Simulation summary

r²SCAN+rVV10 gives Ho$_5$Al$_2$Bi$_2$(100) [Cmce] a surface formation energy of 0.82 J m⁻². r²SCAN+rVV10 predicts that monoclinic Cu$_2$GeS$_3$(13$\bar{1}$) (remark: may be polar) has a surface formation energy of 0.62 J m⁻². r²SCAN predicts that the (20-25) surface of Mn12Ge5 [R32] has a surface formation energy of 1.35 J m⁻². r²SCAN+rVV10 predicts that PON$_9$(101) [P2$_1$/c] has a surface formation energy of 0.15 J m⁻². r²SCAN gives LiGeBO$_4$(100) [I$\bar{4}$] a surface formation energy of 1.67 J m⁻². r²SCAN predicts that Y$_3$ZnIn$_2$(110) [P4/mmm] has a surface formation energy of 1.05 J m⁻². r²SCAN gives Hf$_2$TiC$_3$(10$\bar{1}$2) [P$\bar{3}$m1] a surface formation energy of 1.80 J m⁻². r²SCAN gives Hf$_2$ZrO(31$\bar{1}$) [Cc] a surface formation energy of 2.03 J m⁻². r²SCAN gives MnPt$_2$Al$_4$(0001) [R$\bar{3}$m] a surface formation energy of 1.59 J m⁻². r²SCAN predicts that ordered PtSe$_{0.25}$S$_{0.75}$(103) [P$\bar{4}$m2] (remark: may be polar) has a surface formation energy of 0.99 J m⁻². r²SCAN predicts that Nb$_2$Mn$_3$Ni(21$\bar{3}$0) [P6$_3$/mmc] has a surface formation energy of 2.35 J m⁻². r²SCAN gives ordered Hg$_{0.2}$Cd$_{0.8}$S(11$\bar{2}$6) [R3m] (remark: perhaps lowered by a distortion) a surface formation energy of 0.57 J m⁻².